Simulation summary

r2SCAN+U predicts that the (10-1) surface of Y5V2O12 in P-1 has an adsorption energy of H on an anion of -0.77 eV.
r2SCAN+U gives double perovskite LiLa2MoO6(10-1) surface (on: anion) an adsorption energy of H on an anion of -0.52 eV.
r2SCAN+U gives the (001) surface of β′-MoO3 in P21/c (on: anion) an adsorption energy of H on an anion of -0.96 eV.
r2SCAN meta-GGA predicts that the (001) surface of Ba4IrO7 in P-1 (on: anion) has an adsorption energy of H on an anion of -1.66 eV.
r2SCAN+U gives Ti9W2O24(100) surface in P2_1 an adsorption energy of H on an anion of -0.27 eV.
r2SCAN meta-GGA predicts that K2UW2O10(001) surface in Pnma (on: anion) has an adsorption energy of H on an anion of -0.25 eV.
r2SCAN+U predicts that Mg4Mo3O12(001) surface in Pnma has an adsorption energy of H on an anion of -0.42 eV.
r2SCAN meta-GGA predicts that RbTl3Ca8CoTa9NbSbO39(001) surface in P1 (on: anion) has an adsorption energy of H on an anion of -0.92 eV.